Computed values

compound	symmetry	functional	remark	heat of formation [eV/atom]
BaAgN	C2/c	r2SCAN	doubtful	-0.30
ScAgHfS4	Imma	LDA	doubtful: it includes the strain energy of another functional's geometry	-1.50
LaZrN2	P4/mmm	RPA@r²SCAN	-	-1.31
Ti4AlGaC2	P-6m2	LDA	-	-0.82
HgHfN2	P3m1	LDA	-	-0.75
In5As4Sb	R-3m	PBEsol	-	-0.05
Mg4NiRhFe2Sb4	I222	PBEsol	-	-0.29
PbZnSSe	R3m	r2SCAN	-	-0.63